DFT results

half-monolayer (2×1) phase of O in triply coordinated sites on Mo(110), surface Mo atom (bonded to 2 O and 10 Mo, and to Ru of the adsorbate; 1.2 Å below the adsorbate-free surface's top heavy atom) beside reacted (benzene)(1,3-cyclohexadiene)ruthenium (split into C6H8Ru (on Mo and O) and C6H6 (with no bond to the surface)), surface concentration Γ = 0.89 nm⁻² by r2SCAN ΔSCF on r2SCAN+rVV10 geometries (remark: its lab check passed, but had no case like this; other products may be lower) -> Mo 3d5/2 core-electron binding energy (CEBE) from E_F on a scale anchored to one measured line 228.23 eV, molybdenum 3d5/2 core-electron binding energy shift (ΔCEBE) from the same level in the substrate 0.34 eV, Mo 3d5/2 CLS in the initial-state approximation, relative to the substrate peak 0.31 eV, final-state term of ΔE_B(Mo 3d5/2) relative to the substrate peak 0.03 eV